Computed values

When orthorhombic AsGeMgP (I212121) is calculated with DFT-PBEsol (remark: doubtful), the electron effective mass is 0.15 electron masses.